Q: What does HSE06+SOC give for mobile holes (h⁺) in Ti2La2O7 pyrochlore?
A: The S at carrier concentration 1e+18 cm⁻³ and T = 900 K is 804 μV K⁻¹, the S at carrier concentration 1e+19 cm⁻³ and T = 900 K is 605 μV K⁻¹, the S at carrier concentration 1e+20 cm⁻³ and T = 900 K is 408 μV K⁻¹ and the S at carrier concentration 1e+21 cm⁻³ and T = 900 K is 213 μV K⁻¹.

Q: What does r²SCAN give for Ca2PtN2 (calcium platinum nitride) in I4/mmm?
A: The average phonon frequency of the Ca atoms is 207 cm^-1, the average phonon frequency of the Pt atoms is 111 cm^-1 and the average phonon frequency of the N atoms is 439 cm^-1.